PW91 predicts that SrTl (Pm-3m) has a density of states within about 0.2 eV of the Fermi level of 0.589 states/eV per atom and a mean Fermi velocity of 7.717 10⁵ m/s.
DFT (PBEsol) gives tetragonal NbScSr2O6 (I4/m) a calculated band gap of 3.06 eV.